Relaxed structures from a DFT study of Ti at the coincidence interface of Ru(0001) with N-terminated WC-type TaN(0001)

They can include metastable forms and reference structures, such as a clean host or a free molecule. Learned potentials proposed many of the starting structures, and made any amorphous part.

A slab (N52Ru95Ta39Ti), relaxed in r2SCAN with the first 42 atoms held:
187
Lattice="10.8172 0 0 -5.4086 9.368 0 0 0 33.39" pbc="T T F"
Ta 4.583 0.255 13.347
Ta -0.413 1.661 13.347
Ta 8.302 3.828 13.335
Ta 3.303 5.285 13.347
Ta 6.23 6.021 13.335
Ta -1.652 6.719 13.335
Ta 7.492 0.954 13.354
Ta 2.491 2.4 13.387
Ta 5.381 3.136 13.359
Ta 0.409 4.535 13.359
Ta 1.243 7.454 13.354
Ta 4.147 8.16 13.354
Ta -3.725 8.898 13.359
N -2.918 5.523 14.436
N 7.064 2.662 14.49
N -0.89 3.343 14.483
N 4.998 4.857 14.483
N -0.022 6.229 14.49
N 5.84 7.677 14.49
N -2.044 8.369 14.483
N 9.161 0.468 14.593
N 1.214 1.15 14.598
N 4.213 1.919 14.598
N 2.047 4.132 14.598
N 2.891 6.958 14.593
N 0.83 9.143 14.593
Ru 2.39 0.808 16.337
Ru 5.179 0.779 16.27
Ru 7.926 0.835 16.33
Ru -0.256 0.883 16.27
Ru 3.921 3.108 16.337
Ru 1.163 3.284 16.337
Ru 2.551 5.538 16.27
Ru 3.827 7.844 16.33
Ru 1.129 7.889 16.33
Ru 6.608 3.131 16.376
Ru -1.511 3.24 16.385
Ru 5.219 5.446 16.385
Ru -2.918 5.523 16.42
Ru -0.2 5.601 16.376
Ru -4.344 7.837 16.376
Ru -1.644 7.882 16.385
N 9.145 0.488 6.511
N 1.241 1.208 6.515
N 4.154 1.928 6.515
N 7.065 2.648 6.507
N -0.841 3.37 6.507
N 2.074 4.09 6.515
N 4.987 4.812 6.507
N -2.919 5.531 6.499
N -0.006 6.25 6.507
N 2.907 6.973 6.511
N 5.818 7.695 6.507
N -2.087 8.412 6.507
N 0.825 9.133 6.511
Ta 4.567 0.24 7.512
Ta 7.479 0.961 7.509
Ta -0.422 1.685 7.512
Ta 2.49 2.402 7.523
Ta 5.399 3.123 7.512
Ta 8.312 3.844 7.501
Ta 0.411 4.561 7.512
Ta 3.324 5.283 7.512
Ta 6.235 6.007 7.501
Ta -1.67 6.725 7.501
Ta 1.243 7.444 7.509
Ta 4.155 8.17 7.509
Ta -3.749 8.891 7.512
N 9.148 0.476 9.092
N 1.248 1.2 9.1
N 4.152 1.922 9.1
N 7.063 2.636 9.089
N -0.834 3.355 9.09
N 2.074 4.076 9.1
N 4.981 4.8 9.09
N -2.918 5.522 9.081
N 0 6.241 9.089
N 2.905 6.964 9.092
N 5.819 7.689 9.089
N -2.083 8.41 9.09
N 0.828 9.126 9.092
Ta 4.573 0.242 10.469
Ta 7.484 0.958 10.468
Ta -0.419 1.676 10.469
Ta 2.491 2.4 10.486
Ta 5.4 3.123 10.469
Ta 8.315 3.838 10.456
Ta 0.411 4.558 10.469
Ta 3.319 5.282 10.469
Ta 6.233 6.005 10.456
Ta -1.667 6.724 10.456
Ta 1.243 7.445 10.468
Ta 4.155 8.164 10.468
Ta -3.746 8.887 10.469
N -2.918 5.522 11.846
N 9.152 0.469 11.89
N 1.253 1.196 11.896
N 4.152 1.93 11.896
N 7.067 2.638 11.869
N -0.836 3.344 11.866
N 2.068 4.074 11.896
N 4.972 4.809 11.866
N -0.003 6.244 11.869
N 2.897 6.965 11.89
N 5.817 7.686 11.869
N -2.072 8.415 11.866
N 0.832 9.134 11.89
Ru 1.136 1.635 18.401
Ru 3.829 1.61 18.401
Ru 6.528 1.603 18.411
Ru 9.246 1.619 18.407
Ru -0.201 3.96 18.44
Ru 2.503 3.956 18.404
Ru 5.184 3.955 18.44
Ru 1.161 6.295 18.412
Ru 3.847 6.306 18.406
Ru -0.213 8.642 18.406
Ru 2.49 8.647 18.39
Ru -2.922 8.66 18.438
Ru 5.19 8.67 18.411
Ru 7.891 3.962 18.461
Ru -1.56 6.299 18.453
Ru 6.547 6.31 18.452
Ru -0.216 0.847 20.539
Ru 5.187 0.831 20.538
Ru 7.896 0.841 20.537
Ru 2.5 5.52 20.544
Ru 1.139 7.861 20.532
Ru 3.844 7.865 20.532
Ru 2.482 0.842 20.565
Ru -1.566 3.185 20.555
Ru 1.146 3.187 20.562
Ru 3.842 3.173 20.562
Ru 6.548 3.174 20.557
Ru -2.917 5.524 20.57
Ru -0.211 5.529 20.566
Ru 5.199 5.52 20.565
Ru -4.279 7.866 20.556
Ru -1.57 7.863 20.555
Ru 1.135 1.621 22.708
Ru 3.844 1.621 22.707
Ru 6.552 1.616 22.697
Ru 9.244 1.615 22.694
Ru -0.216 3.969 22.696
Ru 2.489 3.967 22.709
Ru 5.193 3.967 22.697
Ru 7.898 3.961 22.725
Ru -1.561 6.303 22.702
Ru 1.138 6.307 22.713
Ru 3.84 6.306 22.709
Ru 6.54 6.303 22.702
Ru -2.92 8.648 22.702
Ru -0.21 8.648 22.7
Ru 2.489 8.648 22.699
Ru 5.188 8.646 22.702
Ru -0.217 0.837 24.824
Ru 2.487 0.841 24.832
Ru 5.192 0.837 24.825
Ru -1.575 3.186 24.84
Ru 1.138 3.183 24.829
Ru 3.837 3.181 24.83
Ru 6.552 3.185 24.842
Ru -2.92 5.513 24.846
Ru 2.488 5.525 24.84
Ru -4.276 7.869 24.828
Ru -1.567 7.869 24.827
Ru 1.138 7.866 24.84
Ru 3.837 7.866 24.84
Ru 7.897 0.846 24.85
Ru -0.221 5.52 24.854
Ru 5.198 5.519 24.855
Ru 1.122 1.631 26.873
Ru 3.856 1.63 26.874
Ru 6.519 1.573 26.888
Ru 9.277 1.571 26.889
Ru -0.159 3.964 26.889
Ru 2.489 3.963 26.89
Ru 5.137 3.96 26.89
Ru 1.119 6.297 26.896
Ru 3.858 6.294 26.896
Ru -1.538 6.354 26.888
Ru 6.518 6.354 26.888
Ru -2.922 8.631 26.87
Ru -0.212 8.646 26.887
Ru 5.189 8.646 26.887
Ru 2.489 8.668 26.894
Ti 7.896 3.963 26.972

A slab (N52Ru95Ta39Ti), relaxed in r2SCAN with the first 42 atoms held:
187
Lattice="10.8172 0 0 -5.4086 9.368 0 0 0 33.39" pbc="T T F"
Ta 4.583 0.255 13.347
Ta -0.413 1.661 13.347
Ta 8.302 3.828 13.335
Ta 3.303 5.285 13.347
Ta 6.23 6.021 13.335
Ta -1.652 6.719 13.335
Ta 7.492 0.954 13.354
Ta 2.491 2.4 13.387
Ta 5.381 3.136 13.359
Ta 0.409 4.535 13.359
Ta 1.243 7.454 13.354
Ta 4.147 8.16 13.354
Ta -3.725 8.898 13.359
N -2.918 5.523 14.436
N 7.064 2.662 14.49
N -0.89 3.343 14.483
N 4.998 4.857 14.483
N -0.022 6.229 14.49
N 5.84 7.677 14.49
N -2.044 8.369 14.483
N 9.161 0.468 14.593
N 1.214 1.15 14.598
N 4.213 1.919 14.598
N 2.047 4.132 14.598
N 2.891 6.958 14.593
N 0.83 9.143 14.593
Ru 2.39 0.808 16.337
Ru 5.179 0.779 16.27
Ru 7.926 0.835 16.33
Ru -0.256 0.883 16.27
Ru 3.921 3.108 16.337
Ru 1.163 3.284 16.337
Ru 2.551 5.538 16.27
Ru 3.827 7.844 16.33
Ru 1.129 7.889 16.33
Ru 6.608 3.131 16.376
Ru -1.511 3.24 16.385
Ru 5.219 5.446 16.385
Ru -2.918 5.523 16.42
Ru -0.2 5.601 16.376
Ru -4.344 7.837 16.376
Ru -1.644 7.882 16.385
Ti 2.907 0.726 5.427
N 1.361 1.165 6.375
N 4.064 1.841 6.376
N -2.111 8.531 6.369
N 9.194 0.468 6.478
N 7.043 2.637 6.49
N -0.817 3.349 6.49
N 2.06 4.093 6.521
N 4.954 4.772 6.473
N -2.919 5.551 6.481
N -0.011 6.294 6.475
N 2.911 6.965 6.489
N 5.821 7.67 6.513
N 0.844 9.138 6.517
Ta 7.524 0.989 7.477
Ta 8.32 3.844 7.483
Ta 0.367 4.584 7.481
Ta 3.338 5.28 7.494
Ta 6.237 5.955 7.465
Ta -1.685 6.747 7.544
Ta 1.239 7.434 7.493
Ta 4.151 8.181 7.495
Ta 4.665 0.215 7.597
Ta -0.387 1.684 7.555
Ta 2.465 2.494 7.605
Ta 5.386 3.089 7.554
Ta -3.815 8.819 7.596
N 9.147 0.495 9.08
N 1.243 1.204 9.069
N 4.157 1.922 9.069
N 7.055 2.644 9.087
N -0.838 3.346 9.089
N 2.083 4.073 9.125
N 4.999 4.793 9.076
N -2.903 5.525 9.08
N -0.018 6.231 9.078
N 2.905 6.965 9.083
N 5.816 7.702 9.115
N -2.085 8.403 9.058
N 0.819 9.12 9.118
Ta 6.236 6.005 10.45
Ta 4.572 0.24 10.476
Ta 7.482 0.961 10.463
Ta -0.422 1.678 10.466
Ta 2.493 2.401 10.492
Ta 5.403 3.124 10.466
Ta 8.315 3.839 10.45
Ta 0.409 4.556 10.465
Ta 3.322 5.284 10.466
Ta -1.668 6.721 10.453
Ta 1.242 7.442 10.465
Ta 4.152 8.167 10.465
Ta -3.748 8.889 10.476
N -2.919 5.524 11.844
N 9.152 0.47 11.888
N 1.252 1.197 11.897
N 4.153 1.93 11.897
N 7.067 2.637 11.867
N -0.835 3.345 11.864
N 2.068 4.077 11.895
N 4.973 4.809 11.863
N -0.004 6.245 11.867
N 2.897 6.964 11.887
N 5.814 7.684 11.869
N -2.073 8.415 11.868
N 0.835 9.132 11.89
Ru 1.136 1.635 18.403
Ru 3.831 1.611 18.404
Ru 6.528 1.604 18.41
Ru 9.247 1.621 18.405
Ru -0.201 3.96 18.439
Ru 2.504 3.956 18.402
Ru 5.186 3.954 18.438
Ru 1.16 6.294 18.412
Ru 3.848 6.305 18.407
Ru -0.213 8.642 18.404
Ru 2.49 8.648 18.391
Ru -2.922 8.659 18.44
Ru 5.19 8.671 18.409
Ru 7.891 3.961 18.461
Ru -1.561 6.298 18.451
Ru 6.548 6.309 18.451
Ru -0.217 0.847 20.541
Ru 5.188 0.83 20.54
Ru 7.897 0.841 20.542
Ru 2.501 5.519 20.541
Ru 1.138 7.861 20.529
Ru 3.845 7.866 20.529
Ru 2.482 0.842 20.563
Ru -1.567 3.186 20.556
Ru 1.146 3.187 20.565
Ru 3.843 3.173 20.564
Ru 6.55 3.175 20.557
Ru -2.917 5.523 20.571
Ru -0.21 5.528 20.573
Ru 5.202 5.52 20.573
Ru -4.278 7.865 20.558
Ru -1.569 7.861 20.557
Ru 1.133 1.622 22.709
Ru 3.847 1.622 22.707
Ru 6.545 1.625 22.705
Ru 9.25 1.625 22.703
Ru -0.22 3.957 22.705
Ru 2.489 3.966 22.704
Ru 5.199 3.956 22.705
Ru 7.897 3.961 22.718
Ru -1.572 6.303 22.711
Ru 1.139 6.307 22.706
Ru 3.841 6.306 22.703
Ru 6.553 6.303 22.711
Ru -2.919 8.644 22.703
Ru -0.209 8.648 22.696
Ru 2.49 8.648 22.693
Ru 5.189 8.647 22.697
Ru -0.21 0.831 24.831
Ru 2.489 0.84 24.814
Ru 5.186 0.831 24.831
Ru 7.897 0.843 24.833
Ru -1.605 3.204 24.848
Ru 1.148 3.18 24.836
Ru 3.831 3.177 24.836
Ru 6.584 3.2 24.848
Ru -0.218 5.521 24.839
Ru 2.489 5.53 24.831
Ru 5.197 5.519 24.838
Ru -4.276 7.879 24.835
Ru -1.564 7.878 24.833
Ru 1.144 7.863 24.832
Ru 3.835 7.863 24.832
Ru -2.919 5.477 24.853
Ru 1.152 1.615 26.875
Ru 3.829 1.612 26.876
Ru 6.513 1.604 26.857
Ru 9.284 1.605 26.856
Ru -0.184 3.939 26.857
Ru 5.162 3.936 26.858
Ru 2.49 3.964 26.874
Ru -1.57 6.347 26.856
Ru 1.148 6.314 26.889
Ru 3.831 6.309 26.888
Ru 6.553 6.343 26.855
Ru -0.21 8.647 26.871
Ru 2.489 8.634 26.887
Ru 5.19 8.646 26.872
Ru -2.919 8.663 26.872

A slab (N52Ru95Ta39Ti), relaxed in r2SCAN with the first 42 atoms held:
187
Lattice="10.8172 0 0 -5.4086 9.368 0 0 0 33.39" pbc="T T F"
Ta 4.583 0.255 13.347
Ta -0.413 1.661 13.347
Ta 8.302 3.828 13.335
Ta 3.303 5.285 13.347
Ta 6.23 6.021 13.335
Ta -1.652 6.719 13.335
Ta 7.492 0.954 13.354
Ta 2.491 2.4 13.387
Ta 5.381 3.136 13.359
Ta 0.409 4.535 13.359
Ta 1.243 7.454 13.354
Ta 4.147 8.16 13.354
Ta -3.725 8.898 13.359
N -2.918 5.523 14.436
N 7.064 2.662 14.49
N -0.89 3.343 14.483
N 4.998 4.857 14.483
N -0.022 6.229 14.49
N 5.84 7.677 14.49
N -2.044 8.369 14.483
N 9.161 0.468 14.593
N 1.214 1.15 14.598
N 4.213 1.919 14.598
N 2.047 4.132 14.598
N 2.891 6.958 14.593
N 0.83 9.143 14.593
Ru 2.39 0.808 16.337
Ru 5.179 0.779 16.27
Ru 7.926 0.835 16.33
Ru -0.256 0.883 16.27
Ru 3.921 3.108 16.337
Ru 1.163 3.284 16.337
Ru 2.551 5.538 16.27
Ru 3.827 7.844 16.33
Ru 1.129 7.889 16.33
Ru 6.608 3.131 16.376
Ru -1.511 3.24 16.385
Ru 5.219 5.446 16.385
Ru -2.918 5.523 16.42
Ru -0.2 5.601 16.376
Ru -4.344 7.837 16.376
Ru -1.644 7.882 16.385
N 9.145 0.488 6.51
N 1.241 1.208 6.515
N 4.154 1.928 6.515
N 7.065 2.648 6.506
N -0.841 3.37 6.507
N 2.074 4.09 6.515
N 4.987 4.812 6.507
N -2.919 5.531 6.499
N -0.006 6.25 6.506
N 2.907 6.973 6.51
N 5.818 7.695 6.506
N -2.087 8.412 6.507
N 0.825 9.133 6.51
Ta 4.567 0.24 7.512
Ta 7.479 0.962 7.509
Ta -0.422 1.685 7.511
Ta 2.49 2.402 7.522
Ta 5.399 3.123 7.512
Ta 8.312 3.844 7.501
Ta 0.411 4.561 7.512
Ta 3.324 5.283 7.512
Ta 6.235 6.008 7.501
Ta -1.67 6.725 7.501
Ta 1.243 7.444 7.509
Ta 4.155 8.17 7.509
Ta -3.749 8.891 7.511
N 9.148 0.476 9.092
N 1.248 1.2 9.1
N 4.151 1.922 9.1
N 7.063 2.636 9.089
N -0.834 3.356 9.09
N 2.074 4.076 9.1
N 4.981 4.8 9.09
N -2.918 5.522 9.081
N 0 6.241 9.089
N 2.905 6.964 9.092
N 5.819 7.689 9.089
N -2.083 8.41 9.09
N 0.828 9.126 9.092
Ta 4.573 0.242 10.469
Ta 7.484 0.958 10.467
Ta -0.419 1.676 10.469
Ta 2.491 2.4 10.486
Ta 5.4 3.123 10.469
Ta 8.315 3.838 10.456
Ta 0.41 4.558 10.469
Ta 3.319 5.282 10.469
Ta 6.233 6.005 10.456
Ta -1.667 6.724 10.456
Ta 1.242 7.445 10.468
Ta 4.155 8.164 10.467
Ta -3.746 8.887 10.469
N -2.918 5.523 11.846
N 9.152 0.469 11.89
N 1.253 1.196 11.896
N 4.152 1.93 11.896
N 7.067 2.637 11.869
N -0.836 3.344 11.866
N 2.067 4.074 11.896
N 4.972 4.809 11.866
N -0.003 6.244 11.869
N 2.897 6.965 11.89
N 5.817 7.686 11.869
N -2.072 8.415 11.866
N 0.832 9.134 11.89
Ru 1.137 1.635 18.41
Ru 3.83 1.614 18.408
Ru 6.527 1.605 18.417
Ru 9.247 1.62 18.407
Ru -0.202 3.958 18.436
Ru 2.507 3.954 18.407
Ru 5.182 3.953 18.443
Ru 7.894 3.961 18.45
Ru 1.161 6.296 18.409
Ru 3.846 6.307 18.411
Ru 6.55 6.311 18.45
Ru -0.212 8.64 18.403
Ru 2.49 8.646 18.39
Ru -2.922 8.658 18.436
Ru 5.191 8.67 18.411
Ru -1.561 6.298 18.452
Ru -0.216 0.847 20.543
Ru 5.19 0.828 20.535
Ru 7.897 0.839 20.531
Ru 2.501 5.523 20.534
Ru 1.139 7.86 20.529
Ru 3.846 7.867 20.531
Ru 2.479 0.839 20.558
Ru -1.566 3.186 20.556
Ru 1.142 3.184 20.558
Ru 3.845 3.17 20.592
Ru 6.554 3.172 20.553
Ru -2.916 5.523 20.568
Ru -0.212 5.528 20.555
Ru 5.199 5.525 20.552
Ru -4.276 7.864 20.558
Ru -1.57 7.859 20.553
Ru 1.145 1.624 22.71
Ru 3.843 1.609 22.693
Ru 6.539 1.621 22.705
Ru 9.25 1.617 22.703
Ru -0.212 3.961 22.704
Ru 2.484 3.967 22.692
Ru 5.201 3.966 22.685
Ru 7.896 3.96 22.708
Ru -1.564 6.304 22.715
Ru 1.14 6.305 22.704
Ru 3.839 6.298 22.701
Ru 6.544 6.304 22.709
Ru -2.917 8.648 22.704
Ru -0.211 8.647 22.702
Ru 2.489 8.645 22.693
Ru 5.192 8.646 22.706
Ru -0.212 0.841 24.828
Ru 2.473 0.828 24.846
Ru 5.209 0.827 24.841
Ru 7.894 0.84 24.828
Ru -1.566 3.183 24.843
Ru 1.121 3.172 24.845
Ru 6.561 3.172 24.844
Ru -2.92 5.522 24.846
Ru -0.214 5.522 24.843
Ru 2.487 5.542 24.84
Ru 5.192 5.54 24.844
Ru -4.269 7.864 24.844
Ru -1.568 7.866 24.842
Ru 1.135 7.864 24.84
Ru 3.839 7.86 24.828
Ti 3.839 3.179 24.899
Ru 1.128 1.614 26.884
Ru 3.842 1.609 26.898
Ru 6.556 1.613 26.88
Ru 9.252 1.612 26.88
Ru -0.22 3.956 26.886
Ru 2.482 3.967 26.896
Ru 5.203 3.966 26.895
Ru 7.906 3.954 26.884
Ru -1.565 6.304 26.887
Ru 1.142 6.315 26.886
Ru 3.84 6.315 26.881
Ru 6.545 6.311 26.884
Ru -2.927 8.643 26.887
Ru -0.206 8.643 26.885
Ru 2.494 8.648 26.879
Ru 5.187 8.649 26.881
